crystal; space group; case; functional; calculated band-gap energy [eV]
Hg6Se5Te; P3m1; on the lattice of Cd6Se5Te; HSE06; 0.0
TiTaNbRh; No. 216; in the unit cell of TiTaMoRh; HSE06; 0.0
MgCdTe2; P-4m2; +1.5% biaxial strain in the (001) plane; HSE06; 2.2
Pb2STe; I-42d; -; r2SCAN; 0.8
BaAuZn2; No. 160; -; PBEsol+SOC; 0.0
CsGaGeBrCl5; No. 1; -; HSE06; 3.9
NiSiO3 (nickel metasilicate); No. 161; -; LDA; 0.8
Pt4GeSi; No. 99; -; HSE06; 0.0
HfZrZn2; No. 225; -; HSE06; 0.0
Nb3C2; No. 12; -; HISS+SOC; 0.0
FrTlBr2; No. 166; -; B3PW91; 4.5
PbS2; P63mc; -; r²SCAN+D3(BJ); 0.3